- orthorhombic aluminium orthovanadate (Cmcm): r2SCAN meta-GGA density ρ 3.65 g cm⁻³, E_hull (compound itself excluded from the hull) 21 meV per atom, cohesive energy of the solid 6.11 eV/atom
- KSrTiOsO6 (P4mm): r²SCAN+U density ρ 6.39 g cm⁻³, E_hull (compound itself excluded from the hull) 20 meV per atom